Simulation summary

Q: What does DFT-r2SCAN give for a Zn atom (neighbours O at 1.90, 1.94, 1.99 and 2.33 Å; H at 1.81 Å; nearest metal Zn at 2.78 Å; 1.81 Å from the defect) at interstitial H (charge 0; as H on metal; nearest metals Zn at 1.8 Å, Zn at 2.1 Å, In at 2.6 Å, Zn at 2.8 Å and In at 3.1 Å) in amorphous InGaZnO4 (cooled at 3 K/ps) (remark: a learned potential made the glass; the structure isn't a minimum in HSE06; this form is never the stable one in HSE06)?
A: The net s spin on the atom (in its PAW sphere) is -0.007 electrons, the net p spin on the atom (in its PAW sphere) is 0.019 electrons and the net d spin on the atom (in its PAW sphere) is 0.053 electrons.